Computed values

TiO2 (P42/mnm), rutile-type structure, in tension along [100], other stresses relaxed; r²SCAN (remark: not checked against measurements; in r2SCAN an instability sets in before the peak); nominal tensile strain at the stress maximum: 27.5 %
Pd (No. 225), tensile loading in the [111] direction, uniaxial stress state; RPBE (remark: not checked against measurements; in r2SCAN an instability sets in before the peak); nominal tensile strain at the stress maximum: 25 %